Computed values

crystal; symmetry; case; functional; remark; result
orthorhombic Fe5AgPt3Ni; Pmm2; -; GGA-PBEsol; -; "ρ 13.07 g cm⁻³; average distance from each atom to its closest neighbor 2.549 Å; lattice parameter a 2.663 Å; b lattice parameter 3.712 Å; c-axis length 13.25 Å; mean Pt–neighbor distance (12 nearest neighbors) 2.645 Å"
monoclinic LaBi2Sn3O6Br3; Cm; -; HSE06 hybrid DFT; -; "mean La–neighbor distance (4 nearest neighbors) 2.419 Å; mean Bi–neighbor distance (4 nearest neighbors) 2.250 Å"
orthorhombic PrNi2In; Pmma; -; r2SCAN meta-GGA; -; "DOS near E_F (about ±0.4 eV) 0.885 states/eV per atom; near-E_F spin polarization 35.40 %; max. atomic spin moment m_s 2.044 Bohr magnetons"
trigonal ordered HgS0.5Se0.5; P3m1; neutral Hg monovacancy (next to 1 S and 3 Se), 36-atom cell, from the pure elements; optB88-vdW; doubtful: it includes the strain energy of another functional's geometry; formation energy 1.3 eV
PbAl2ZrO6; R3; neutral Zr-on-Al antisite (site 1 of 2), 70-atom cell; r2SCAN meta-GGA; -; "calculated largest spacing between adjacent energy levels near the Fermi level 2.514 eV; calculated energy separation between the highest filled and lowest empty states 0.927 eV"
orthorhombic Ba3Zn2Ge2; Immm; -; r2SCAN meta-GGA; -; "lattice parameter a 4.438 Å; b lattice parameter 4.950 Å; c-axis length 19.75 Å; ρ 5.266 g cm⁻³; average distance from each atom to its closest neighbor 2.956 Å; mean Zn–neighbor distance (3 nearest neighbors) 2.592 Å"
tetragonal DyAgTe2; P-421m; -; DFT-LDA; -; "DOS near E_F (about ±0.2 eV) 1.315 states/eV per atom; near-E_F spin polarization -99.97 %; max. atomic spin moment m_s 4.974 Bohr magnetons"
trigonal Au3Ag5In4; P3m1; neutral Ag on the In site (site 2 of 4), 48-atom cell, from the pure elements; SevenNet-l3i5 (machine-learned potential); -; formation energy -0.2 eV
Nb6FeRh; Pm-3; -; r2SCAN meta-GGA; -; DOS near E_F (about ±0.4 eV) 0.753 states/eV per atom
hexagonal Mn3Fe; P63/mmc; -; r2SCAN meta-GGA; -; calculated electronic band gap 0.0 eV
InB2P2As; P3m1; Sb substituting for As, 1 in 4; GGA-PBEsol; -; DOS near E_F (about ±0.4 eV) 0.203 states/eV per atom
monoclinic Ga6NSbP2As2; Pm; -; GGA-PBEsol; -; E_f -0.2 eV/atom
trigonal CoAg3Cu2 (11-20) surface; P3m1; 5.4 Å film; HSE06 hybrid DFT; -; calculated electronic band gap 0.0 eV
monoclinic ordered W0.75Mo0.25S1.25Te0.75; Pm; -; PBE0-1/3; doubtful; "calculated largest spacing between adjacent energy levels near the Fermi level 1.529 eV; calculated energy separation between the highest filled and lowest empty states 1.529 eV"
cubic VIn4; Im-3m; -; MACE-MPA-0 (machine-learned potential); -; "G_VRH 31.19 GPa; polycrystalline Young's modulus (Hill) 78.37 GPa; elastic constant C11 91.57 GPa; elastic constant C12 34.59 GPa; elastic constant C44 33.14 GPa; max. Γ phonon freq. (computed cell) 232.3 cm-1"
triclinic ordered In0.5Al0.5As0.25Sb0.75 (010) surface; P1; 4.4 Å film; GGA-PBEsol; -; ionization energy 5.1 eV
rhombohedral Ge5Si4C (11-20) surface; R3m; 7.6 Å film; HSE06 hybrid DFT; -; conduction band minimum below the vacuum level 4.6 eV
hexagonal TiZnGa; P-6m2; -; r2SCAN meta-GGA; -; E_f -0.4 eV/atom
tetragonal Ti5InGa2; I4/mcm; neutral In on the Ti site (14-fold site), 32-atom cell, from the pure elements; HSE06 hybrid DFT; doubtful: it includes the strain energy of another functional's geometry; formation energy 0.4 eV
tetragonal NbGeAs; P4/nmm; neutral Ge interstitial, 24-atom cell, from the pure elements; GGA-PBEsol; -; formation energy 5.4 eV
triclinic PtTeS4; P-1; -; rVV10; -; bulk elastic modulus 35 GPa
rhombohedral Ba2Rh2Zn (11-20) surface; R-3m; 8.9 Å film; GGA-PBEsol; -; calculated electronic band gap 0.0 eV
Hf2ZrS2Se4; C2/m; sheet, 1 layer; vdW-DF-C09; doubtful; average electron effective mass 0.36 mₑ
InGaAl2P2Sb2; Cm; (010) surface, 4.1 Å film; HSE06@PBE; -; conduction band minimum below the vacuum level 3.4 eV